Computed values

Ru7C in P-6m2 by r²SCAN -> formation energy 0.20 eV per atom